First-principles data

rhombohedral LaYAl2O6 in #155, under biaxial strain of -2.4% in the (0001) plane, other dimensions fixed; GGA-PBE (remark: doubtful); mean electron effective mass: 1.14 electron masses
L10 PtNi in #123, at 16 GPa; MEAM (force field); volume: 12.2 Å³ per atom